tetragonal BN (#136), carriers: holes
functional: PBEsol, with HSE06's band energies
full-matrix-element hole mobility along the axis where it is largest: 590 cm2/V·s
μ_p in the basal plane of a uniaxial (tetragonal, trigonal or hexagonal) crystal: 590 cm2/V·s
hole mobility parallel to the c axis of a uniaxial crystal: 360 cm2/V·s
hole mobility weighted by the density-of-states effective mass to the power 3/2: 1400 cm2/V·s
hole transport lifetime τ_tr: 250 fs
p-type Seebeck coefficient magnitude predicted by that model for 10¹⁸ carriers/cm³: 510 μV/K

orthorhombic SnAl₃LiSb₂ (#44), carriers: holes
functional: PBEsol, with HSE06's band energies
full-matrix-element hole mobility along the axis where it is largest: 660 cm2/V·s
weighted hole mobility μ_w,h: 150 cm2/V·s
hole transport lifetime τ_tr: 120 fs
p-type Seebeck coefficient magnitude predicted by that model for 10¹⁸ carriers/cm³: 350 μV/K
ρ_acoustic/ρ_total for holes, to the nearest 5%: 20 %
hole DOS effective mass from the HSE06 band structure: 0.38 m_0

chalcopyrite BeSiAs₂, carriers: holes
functional: PBEsol, with HSE06's band energies
full-matrix-element hole mobility along the axis where it is largest: 650 cm2/V·s
μ_p in the basal plane of a uniaxial (tetragonal, trigonal or hexagonal) crystal: 650 cm2/V·s
hole mobility parallel to the c axis of a uniaxial crystal: 630 cm2/V·s
hole mobility weighted by the density-of-states effective mass to the power 3/2: 300 cm2/V·s
hole transport lifetime τ_tr: 150 fs
p-type Seebeck coefficient magnitude predicted by that model for 10¹⁸ carriers/cm³: 380 μV/K